With r2SCAN+rVV10, we obtain for a surface Ti atom (bonded to 5 N, and to Si of the adsorbate; level with the adsorbate-free surface's top heavy atom) beside reacted SiH2Cl2 (split into ClH2Si (on Ti) and Cl (on Ti)) on bare TiN(100) (coverage 0.86 per nm²) (remark: other products may be lower) a shortest bond length Ti-N of 2.11 Å, a longest bond length Ti-N of 2.14 Å and a bond length Ti-Si (to the adsorbate) of 2.63 Å.